First-principles data

clean CoSi2(111) with the surface stacking sequence Si/Co/Si, Br atom (bonded to Ti, and to Si and Co of the surface; one of 2 alike) of intact adsorbed TiBr4, at a coverage of 0.91/nm²; r²SCAN ΔSCF on r²SCAN+rVV10 geometries (remark: not checked against measurements; partly dissociated, with a bond stretched by over 18%; at best metastable, as a reacted form is lower); ΔBE(Br 3d5/2) vs. Br bonded to Ti in TiBr4(g) (adsorbate-free surface work function Φ added) -1.59 eV; Br 3d5/2 BE shift, initial-state part (adsorbate-free surface WF added, reference: Br bonded to Ti in gas-phase TiBr4) 0.94 eV; Br 3d5/2 BE shift due to final-state effects, referenced to Br bound to Ti in TiBr4 vapor (WF of the adsorbate-free surface added to the BE) -2.53 eV